At the vdW-DF-C09 level, Al3 B1 N2 P2 [P4̄m2, #115] shows an average volume per atom of 13.1 Å³/atom.
According to DFT-PBEsol, Ag2HfSe3 [Imm2] has an average volume per atom of 26.4 Å³/atom.
According to vdW-DF-cx, Al1 In1 Sc1 Zr1 [I4/mmm, #139] has an average volume per atom of 20.3 Å³/atom.
At the optB88-vdW level, CaSnS2 [P4/mmm] (-1.5% biaxial strain in the (001) plane) shows an average volume per atom of 23.5 Å³/atom.